First-principles data

| formula | space group | theory | result |
|---|---|---|---|
| AgGa5Al6 | C2/m, No. 12 | r2SCAN meta-GGA | real relative permittivity (n² − k²) at 633 nm -53; dielectric loss factor ε″ at 633 nm wavelength 24 |
| TeSO4 | C2/c, No. 15 | r²SCAN+rVV10 | valence-band hole effective mass at an angle of 4° to the reciprocal axis c* 1.5 m_0; hole eff. mass (b direction) 2.9 m_0; hole mass 4° off the a-axis 6.8 m_0 |